At the HISS level, substitutional Ga on the Al site (Ga_Al) (5-fold site) in Ba2MgAl3Ge4 (C222) (1 in every 9 substituted) shows a DOS near EF (about ±0.4 eV) of 0.221 states/eV per atom.
According to r2SCAN+D3(BJ), a neutral S-on-Se antisite (S_Se) (site 5 of 7) in ordered Hf0.5Ti0.5S0.25Se1.75 (P3m1) (36-atom simulation cell) has a DOS near EF (about ±0.4 eV) of 0.187 states/eV per atom.
At the DFT (r2SCAN) level, substitutional As on the Sb site (As_Sb) in YbCuSb (Cmc21) (1 in every 8 substituted) (remark: doubtful: the cells may differ in a second way, such as a distortion that only some of them made, so their differences needn't come from the stated change) shows a DOS near EF (about ±0.4 eV) of 0.059 states/eV per atom.
At the TASK level, a neutral H interstitial in IrB (P63/mmc) (32-atom cell) shows a DOS near EF (about ±0.4 eV) of 0.158 states/eV per atom.
According to MVS, substitutional Co on the Ni site (Co_Ni) (next to 12 Ni) in Ni7Sn (Fm-3m) (1 in every 28 substituted) has a DOS near EF (about ±0.4 eV) of 1.069 states/eV per atom, a spin polarisation of the electronic states near the Fermi level of -69.89 %, a net spin magnetization integrated over the cell of 16.45 Bohr magnetons and a largest local magnetic moment (spin contribution) of 2.146 Bohr magnetons.
At the v2-sregTM level, La2Pd4Ge3As (P4mm) shows a DOS near EF (about ±0.4 eV) of 0.507 states/eV per atom.
According to r2SCAN+rVV10, the neutral Ta vacancy (V_Ta) (next to 6 Se) in TaWSSe3 (P3m1) (36-atom simulation cell) has a DOS near EF (about ±0.4 eV) of 0.305 states/eV per atom.
At the DFT (r2SCAN) level, B3N2As (P3m1) shows a DOS near EF (about ±0.4 eV) of 0.075 states/eV per atom.
According to DFT (r2SCAN), KLaFe2O6 (P4/mmm) has a DOS near EF (about ±0.4 eV) of 0.177 states/eV per atom, a spin polarisation of the electronic states near the Fermi level of 11.86 % and a largest local magnetic moment (spin contribution) of 3.308 Bohr magnetons.
According to DFT (r2SCAN), the neutral Ag vacancy (V_Ag) (site 1 of 4) in Ag3Cu (P4/mmm) (32-atom simulation cell) has a DOS near EF (about ±0.4 eV) of 0.291 states/eV per atom.
According to vdW-DF2, AlB2-type ScZn2 has a DOS near EF (about ±0.4 eV) of 0.728 states/eV per atom.
At the DFT (r2SCAN) level, HfMn8Al3 (P3m1) (remark: doubtful) shows a DOS near EF (about ±0.4 eV) of 0.838 states/eV per atom, a spin polarisation of the electronic states near the Fermi level of -31.58 % and a largest local magnetic moment (spin contribution) of 3.267 Bohr magnetons.